When TiWAgCu (P4mm, #99) is calculated with RPBE, the formation energy is 0.25 eV/atom.